Computed values

The reaction CH3S* → CH3* + S* at a full inhibitor layer of methanethiol (bound by MeSH → CH3S* + ½ H2; 6.3 per nm²) on bare Ru(0001) surface (simulation cell cross-section 1.57 nm²) was studied in rev-vdW-DF2//r2SCAN+rVV10 (remark: r2SCAN+rVV10 missed its lab check on layers' densities and losses), where its barrier height equals 0.61 eV.